Calculated properties

Within rev-vdW-DF2, an ordered monolayer of the thiol C18H38S (R-SH → RS* + ½ H2, R = octadecyl) on bare Ni(111) (4.81 molecules per nm², 1 per cell) (remark: not checked against measurements; uncertain by about 0.2 μB) is found to have a change in the ferromagnetic slab's spin moment on coating of -0.5 μB per molecule.

Within BEEF-vdW on rev-vdW-DF2 geometries, an ordered monolayer of the thiol C18H38S (R-SH → RS* + ½ H2, R = octadecyl) on bare Co(0001) substrate (packing density 4.76 molecules/nm², 1 per supercell) (remark: not checked against measurements; uncertain by about 0.2 μB) is found to have a change in the ferromagnetic slab's spin moment on coating of -0.5 μB per molecule.